[r2SCAN on r2SCAN+rVV10 geometries] hydroxyl-covered monoclinic HfO2(001) with a bridging OH density of 7.6 × 10¹⁴ cm⁻², O atom (in Cl2HHfO; bonded to H and Hf, and to Hf of the surface) of the adsorbed product of the step O-HfCl3* + H2O → O-HfCl2(OH)* + HCl (earlier: HfCl4 binds at O-H and loses Cl as HCl), θ = 0.95 nm⁻² (remark: the product may have lower forms): O Bader charge (ground state) = -1.31 e, net Bader charge of the core-ionized oxygen atom, core-hole charge included = -0.84 e, core-hole-induced increase in the adsorbate's Bader electron count (overestimates CT) = 0.22
[DFT (r2SCAN)] HfZrO4 (space group Pc), Sr on Hf's site next to Ti on Hf's site, polar orthorhombic phase, Hf and Zr in alternate (001) planes, charge -2: q_Bader(O) for one atom 4.2 Å from the defect center = -1.33 e